Simulation summary

DFT-r2SCAN predicts that hexagonal Y3RuIn3Ge2 (P-62m) has a cell length a of 7.298 angstrom, a c of 4.317 angstrom, a mass density of 7.152 g/cm³, a mean NN distance of 2.857 angstrom and a minimum nearest-neighbour distance of 2.784 angstrom. DFT-r2SCAN predicts that substitutional Ba on the Sr site (site 2 of 2) in trigonal Sr3Cu4As4 (P-3m1) (on 1 of 9 sublattice sites) has a cell length a of 4.180 angstrom, a c of 15.87 angstrom, a mean dopant–neighbour distance over the 12 closest atoms of 3.355 angstrom and a relative variation of the volume per atom of 1.237 %. DFT-r2SCAN predicts that substitutional Cd on the Na site (site 1 of 2) in rhombohedral Na2LiIrCl6 (R3) (on 1 of 8 sublattice sites) has a cell length a of 6.459 angstrom, a c of 19.67 angstrom, a mean dopant–neighbour distance over the 6 closest atoms of 2.769 angstrom and a relative variation of the volume per atom of -0.042 %. DFT-r2SCAN predicts that monoclinic CsNaHgS2 (C2/m) has a cell length a of 6.611 angstrom, a unit-cell edge length b of 14.82 angstrom and a c of 6.269 angstrom. DFT-r2SCAN gives substitutional Si on the As site (site 2 of 3) in monoclinic SrPt4As6 (C2/c) (on 1 of 24 sublattice sites) a cell length a of 8.647 angstrom, a unit-cell edge length b of 8.350 angstrom, a c of 12.04 angstrom, a mean dopant–neighbour distance over the 4 closest atoms of 2.413 angstrom and a relative variation of the volume per atom of -0.227 %. r2SCAN+rVV10 predicts that Sn substituting for Ge in CaGe2P2 (R-3m) (1 in 14) has a cell length a of 3.828 angstrom, a c of 24.49 angstrom, a mean dopant–neighbour distance over the 3 closest atoms of 2.649 angstrom and a relative variation of the volume per atom of 1.518 %. DFT-HSE06 gives substitutional N on the O site in rhombohedral Rb3WO3F3 (R3) (on 1 of 9 sublattice sites) a cell length a of 6.540 angstrom, a c of 15.98 angstrom, an average distance from the dopant site to its nearest neighbor of 1.847 angstrom and a relative variation of the volume per atom of 0.899 %. DFT-r2SCAN predicts that monoclinic Sc4GeCBi (P21/m) has a cell length a of 6.248 angstrom, a unit-cell edge length b of 6.262 angstrom and a c of 7.942 angstrom. DFT-PBEsol predicts that substitutional Sb on the P site (4-fold site) in trigonal Eu3Cu2Zn2P4 (P-3m1) (on 1 of 12 sublattice sites) has a cell length a of 4.030 angstrom, a c of 14.86 angstrom, a mean dopant–neighbour distance over the 4 closest atoms of 2.633 angstrom and a relative variation of the volume per atom of 2.245 %. DFT-PBEsol predicts that cubic Fe3Ga (Pm-3n) has a cell length a of 4.529 angstrom. DFT-r2SCAN gives HfZrCN (P4mm) a cell length a of 3.263 angstrom and a c of 13.87 angstrom. DFT-r2SCAN gives monoclinic PdAuCuSn4 (P2/m) (remark: doubtful: the k-mesh, or the interpolation on it, may be too coarse) a cell length a of 7.637 angstrom and a unit-cell edge length b of 4.357 angstrom.